First-principles data

MACE-MPA-0 (machine-learned potential) run on MnBeTe2 in Cm (remark: not the ground state; doubtful: the cell and its end members may not have kept one structure) finished: mixing energy relative to BeTe and MnTe in the F-43m structure = 53.28 meV atom⁻¹
DFT-LDA run on Mn5BeTe6 in Cm (remark: not the ground state; doubtful: it includes the strain energy of another functional's geometry) finished: mixing energy relative to BeTe and MnTe in the F-43m structure = 6.565 meV atom⁻¹